tetragonal W3Mo3Pt2 in P-4m2 was studied in PBEsol, where its average DOS within approximately ±0.2 eV of the Fermi level equals 0.799 states/eV per atom.
Within LDA, orthorhombic VPdPt in Pmmm is found to have an average DOS within approximately ±0.4 eV of the Fermi level of 0.796 states/eV per atom.